{"compound": "BaAg2SiSe2Te2", "space_group": "Fmm2", "system": "(1 1 0) slab, d_slab = 14.5 Å", "method": "PBEsol", "ionization potential [eV]": 4.78}